Simulation summary

crystal	space group	system	theory	remark	result	experimental value
B3 zinc monoxide	-	-	DFT-r2SCAN	-	density 5.73 g/cm³; energy above competing phases 9 meV/atom; cohesive energy 3.78 eV/atom	ZnO (P63mc): cohesive energy = 173.8 kcal/mol (atomization energy per formula unit); ZnO (zincite, P63mc): density = 5.6 g/cm³ (synthetic)
cubic CoTiLiSi	F-43m	temperature: 900, bands: hse06, carriers: holes, doping: 19	phonons at Γ and the response to a field (r2SCAN)	-	static permittivity, as AMSET was given it 34.6; polar phonon's effective energy 44 meV	-
monoclinic TcIrMg2O6	P21/c	-	DFT-r2SCAN	-	volume 10.2 Å³ per atom	-
hexagonal aluminium monotelluride	P63/mmc	start: r²SCAN	GW (G0W0@r2SCAN)	-	calculated band gap 1.95 eV	-
cubic GaCoGe	F-43m	-	DFT-r2SCAN	-	volume 14.5 Å³ per atom	-
RhIr3Sb4Se4	R3	-	DFT-r2SCAN	-	calculated band gap 1.16 eV	-
trigonal WCrCoO6	P312	-	DFT-HSE06	-	calculated band gap 2.16 eV	-
(11-21)-oriented hexagonal Hg3Pd2La surface	P6/mmm	-	DFT-r2SCAN	perhaps lowered by a distortion	surface energy 0.56 J/m²	-
orthorhombic GaLiGe2N4	Pmn21	-	DFT-HSE06	-	calculated band gap 3.63 eV	-
CsCl-type MoTa	-	-	G0W0@r2SCAN	-	lifetime of electrons at 2 eV by G0W0 17.5 fs; inelastic mean free path of electrons at 2 eV by G0W0 10.8 nm; inelastic mean free path of electrons at 5 eV by G0W0 1.5 nm; lifetime of holes at 2 eV by G0W0 4.4 fs; inelastic mean free path of holes at 2 eV by G0W0 1.5 nm	-
monoclinic WHfLi2N4	Pc	-	DFT-r2SCAN	-	shear modulus 55 GPa; Young's modulus 139 GPa	-
Ta4Ru2C	Fd-3m	-	DFT-r2SCAN	-	calculated band gap 0.00 eV	-
Sr3Ca2Ge2N6	C2/c	-	Meep, on r2SCAN with the gap of HSE06	-	wire-grid extinction ratio at 193 nm 38.1 dB; wire-grid transmittance at 193 nm 27 %	-
tetragonal Zn2MgAs2	I41/acd	-	r2SCAN+rVV10	-	net magnetic moment 0.00 μB per atom	-
orthorhombic Pd2MgCa6	Immm	-	r2SCAN, with independent particles	-	film's extinction coefficient k at 193 nm 1.25; film's refractive index n at 193 nm 0.84	-
monoclinic MgPb4Se5	C2/m	temperature: 600, bands: hse06, doping: 19	Boltzmann transport at a constant relaxation time (r2SCAN's bands fitted to HSE06's, with spin-orbit coupling)	-	Seebeck coefficient with 10¹⁹ holes per cm³ at 600 K from the bands alone 255 μV/K; conductivity mass with 10¹⁹ holes per cm³ at 600 K 0.21 mₑ; complexity factor with 10¹⁹ holes per cm³ at 600 K 2.2; peak power factor with holes at 600 K for 10 fs 12.3 μW/(cm K²); peak power factor with holes at 600 K for 10 fs along the best axis 34.0 μW/(cm K²); ratio of the best axis's peak power factor with holes at 600 K to the worst axis's at that doping 5.7	-